formula; symmetry; case; method; volume [Å³ per atom]
Ga3AlAs2Bi2; P3m1, #156; -; GGA-PBE; 28.3
ScTlRb2Br6; Fm-3m, #225; at 8 GPa; GGA-PBEsol; 29.5